Calculated properties

| Crystal | System | Theory | E_def,surf [eV] | Molecular deformation energy on adsorption [eV] | Adsorbate-slab interaction energy, excluding deformation energies [eV] | Nonlocal dispersion contribution to the adsorption energy [eV] |
|---|---|---|---|---|---|---|
| HNMe2 adsorbed on α-cristobalite SiO2(101) with 4.9 F per nm² | adsorbed as the whole molecule, 0.61 per square nanometre | r²SCAN+rVV10 | 1.26 | 0.05 | -2.01 | -0.24 |